Simulation summary

optB88-vdW gives ScNi6P4 (scandium nickel phosphide) [P-6m2, #187] a density of states within about 0.4 eV of the Fermi energy of 0.540 states/eV per atom. HSE06 predicts that Sr2Pt3AuGe4 (strontium platinum gold germanide) [P-4m2, #115] has a density of states within about 0.4 eV of the Fermi energy of 0.346 states/eV per atom. HISS gives a neutral silicon monovacancy in ScMnRuSi2 (scandium manganese ruthenium silicide) [I-4m2, #119] (cell size N_atoms = 25) a density of states within about 0.4 eV of the Fermi energy of 0.345 states/eV per atom, a near-E_F spin polarization of -5.01 %, a net spin magnetisation per cell of 16.97 μ_B and a maximum atom-resolved spin moment of 4.080 μ_B. HSEsol gives Ba2CoAgN (barium cobalt silver nitride) [P4/mmm, #123] a density of states within about 0.4 eV of the Fermi energy of 0.391 states/eV per atom. BEEF-vdW predicts that a germanium-on-silicon substitution in Ti2Si (titanium silicide) [I4/mcm, #140] (1 in every 8 substituted) has a density of states within about 0.4 eV of the Fermi energy of 0.687 states/eV per atom. optB88-vdW gives intermetallic Ca2Ag3AlSn4 [P-4m2, #115] a density of states within about 0.4 eV of the Fermi energy of 0.230 states/eV per atom. r2SCAN gives an indium-on-scandium substitution (next to 3 As and 2 S) in Sc8As4S3 [C2/m, #12] (6.25% In-doped) a density of states within about 0.4 eV of the Fermi energy of 0.393 states/eV per atom. HSE06 gives a neutral zinc monovacancy in intermetallic SrZn3Ga2 [P6/mmm, #191] (cell size N_atoms = 36) a density of states within about 0.4 eV of the Fermi energy of 0.281 states/eV per atom.